Computed values

| Crystal | System | Functional | Remark | ¹⁷O quadrupole coupling constant (C_Q) [MHz] | Quadrupolar asymmetry parameter ηQ |
|---|---|---|---|---|---|
| amorphous InGaZnO4 generated with a cooling rate of 3 K/ps | O atom (bonded to 4 In and 1 Zn; 2.74 Å from the defect) at an O vacancy holding one H (charge -1; as H on metal; the missing O was bonded to 2 In and 1 Ga; nearest metals Ga at 1.5 Å, In at 1.8 Å, In at 2.3 Å, Zn at 3.1 Å and Zn at 3.2 Å) | r2SCAN | such values missed their lab check; a learned potential made the glass; it may ionize in a larger cell; metals trap two of the electrons, and in HSE06 such forms are almost never as stable as charge +1 | 2.72 | 0.23 |